Simulation summary

The (0001) surface of GaSiSe [R-3m] was studied in r2SCAN+D4, where its ionization potential equals 5.71 eV.
The (11-20) surface of CsTaF6 [R-3] was studied in r2SCAN+rVV10, where its ionization potential equals 9.95 eV.